r²SCAN run on RbBa2TeO6 (P21/c) finished: 4p-projected electron count per Rb site in the occupied bands = 5.9, DOS-weighted average of E − E_F over occupied Rb 4p states = -9.18 eV, 5p-projected electron count per Ba site in the occupied bands = 5.9, DOS-weighted average of E − E_F over occupied Ba 5p states = -10.70 eV, 5s-projected electron count per Te site in the occupied bands = 0.7, DOS-weighted average of E − E_F over occupied Te 5s states = -8.40 eV
r²SCAN run on ZnIn4Ga3 (C2/m) finished: E_f = 0.06 eV per atom
HSE06 run on K4Na2AsP (P-6m2) finished: theoretical band gap = 0.89 eV
r²SCAN run on ThCr2Si2-type BaPd2As2 (I4/mmm) finished: average QTAIM charge of Ba = 1.30 e, average QTAIM charge of Pd = -0.27 e, average QTAIM charge of As = -0.38 e
r2SCAN+U+rVV10 run on Na5CrCl8 (Cmmm) finished: electron band mass = 17.00 m_0
r2SCAN+rVV10 run on C26H31N3O6 (P1) finished: electron band mass = 18.00 m_0
r²SCAN run on NbRh2Au (Pmmn) finished: bare plasma frequency ω_pl = 3.65 eV, v_F,rms = 3.61 ×10⁵ m/s, interconnect figure of merit ρλ = 14.7 ×10⁻¹⁶ Ω m², smallest principal plasma frequency = 3.01 eV, ω_p,max = 4.11 eV, ρ_0λ along the best axis = 11.4 ×10⁻¹⁶ Ω m²
r²SCAN run on Fe3NiRh6 (P21/m) finished: net spin moment = 0.00 μB per atom